First-principles data

At the DFT-r2SCAN level, SmIr2Si2 (No. 129) shows an elastic constant (C11) of 275 GPa, an elastic constant (C12) of 155 GPa, an elastic constant (C13) of 140 GPa, an elastic constant (C33) of 294 GPa, an elastic constant (C44) of 78.9 GPa and an elastic constant (C66) of 71.1 GPa.
According to r²SCAN+rVV10, KNaPb2Cl6 (R3) has a mean electron mass of 1.10 m_e.
At the r²SCAN+rVV10 level, Au2BiSb2 (No. 166) shows a shear modulus of 7.2 GPa, a Young's modulus of 21.0 GPa, a Poisson ratio of 0.45, a density of 10.4 g/cm³, a hydrostatic bulk modulus of 75.1 GPa and a universal anisotropy index of 14.
According to DFT-r2SCAN, SrCuScTe2S (No. 63) has a mean Bader charge (Sr) of 1.50 e, a mean Bader charge (Cu) of 0.31 e, a mean Bader charge (Sc) of 1.75 e, a mean Bader charge (Te) of -1.14 e and a mean Bader charge (S) of -1.28 e.
At the DFT-r2SCAN level, Sr2Ni16Al (No. 160) shows a field gradient Vzz (Al) of 0.25 ×10²¹ V/m², a field gradient's asymmetry (Al) of 0.00, a quadrupole coupling size (Al) of 0.877 MHz and a highest NQR line (Al) of 0.263 MHz.
At the DFT-r2SCAN level, La2Y3Pd2 (No. 12) shows an elastic constant (C44) of 25.4 GPa, an elastic constant (C55) of 18.2 GPa, an elastic constant (C66) of 19.9 GPa, an elastic constant (C15) of 1.9 GPa, an elastic constant (C25) of 0.0 GPa and an elastic constant (C35) of -3.8 GPa.
According to DFT-r2SCAN, HfTa3Mn4 (No. 123) has a mean Bader charge (Hf) of 1.16 e, a mean Bader charge (Ta) of 0.71 e and a mean Bader charge (Mn) of -0.82 e.
According to DFT-r2SCAN, AgScF4 (No. 14) has a mean Bader basin volume (Ag) of 20.4 Å³, a mean Bader basin volume (Sc) of 8.1 Å³ and a mean Bader basin volume (F) of 14.3 Å³.
According to DFT-r2SCAN, YScCr2B8 (No. 10) has a plasma frequency of 0.76 eV, a rms Fermi velocity of 2.35 ×10⁵ m/s, a resistivity times mean free path of 209 ×10⁻¹⁶ Ω m², a lowest plasma frequency of 0.64 eV, a highest plasma frequency of 0.81 eV and a resistivity times mean free path along best axis of 179 ×10⁻¹⁶ Ω m².
According to DFT-r2SCAN, Y2SiO4(CO3) (No. 2) has a mean electron mass of 4.00 m_e.
According to r²SCAN+U, MnB4O7 (Cmcm) has a bulk modulus of 222 GPa.
According to DFT-r2SCAN, Zr2Pd9Te (No. 123) has an interband ε2 (0.5 eV) of 30, an interband ε2 (0.75 eV) of 23, an interband ε2 (1 eV) of 22, an interband ε2 (1.25 eV) of 23, an interband ε2 (1.5 eV) of 21 and an interband ε2 (2 eV) of 31.
At the DFT-r2SCAN level, YMnNiC2 (No. 119) shows a permittivity at 633 nm (ε1) of 3.2 and a permittivity at 633 nm (ε2) of 18.
According to DFT-r2SCAN, Cs2Cu3SnF12 (No. 14) has a hole mass (along a) of 6.8 m_e.
According to DFT-r2SCAN, LaNiGa3 (No. 119) has a reflectance (450 nm) of 50 %, a reflectance (550 nm) of 51 %, a reflectance (633 nm) of 47 % and a reflectance (650 nm) of 47 %.
At the r²SCAN+rVV10 level, Sr3Th2ZrAs6 (No. 12) shows an energy of formation of -1.52 eV/atom.